Computed values

BLYP run on BaPdSbO6 [#149], neutral native Pd interstitial (Pd_i), 27-atom supercell finished: density of states N(E) averaged over approximately E_F ± 0.4 eV = 0.109 states/eV per atom
HSEsol run on Hf5Nb3CN7 [#6], neutral native C interstitial (C_i), 32-atom supercell finished: density of states N(E) averaged over approximately E_F ± 0.4 eV = 0.262 states/eV per atom
BEEF-vdW run on D022 WNi3 finished: density of states N(E) averaged over approximately E_F ± 0.4 eV = 0.693 states/eV per atom
r²SCAN run on TaSn2Se6, freestanding sheet finished: density of states N(E) averaged over approximately E_F ± 0.4 eV = 0.237 states/eV per atom